First-principles data

We ran r2SCAN+rVV10//rev-vdW-DF2 on the reaction CHCCH* + O* → CHCC* + OH* on the Mo(321) surface (remark: the same calculation in rev-vdW-DF2 missed its lab check) and found that its activation energy E_a (reference: reactants adsorbed separately) is 1.44 eV. When the reaction RuOF4* + Si* → RuOF3* + SiF* on Ru(0001) is calculated with rev-vdW-DF2 (remark: this method missed its lab check), the activation energy E_a (reference: reactants adsorbed separately) is 0.42 eV.